First-principles data

amorphous In-Ga-Zn oxide (In:Ga:Zn = 5:1:6), In atom (bonded to 5 O at 2.08 to 2.26 Å), defect-free, quenched sample 2 by HSE06 on r2SCAN geometries (remark: such values missed their lab check, which had only other elements; a learned potential made the glass) => ¹¹⁵In NQCC (C_Q) 233 MHz
Ge (Fd-3m) with Sn on 3.12% of the Ge sites (1.4×10²¹ cm⁻³), periodic array of neutral dopants, at the undoped r2SCAN lattice by r2SCAN (remark: not checked against measurements) => calculated band gap change due to dopant-induced lattice strain alone -0.051 eV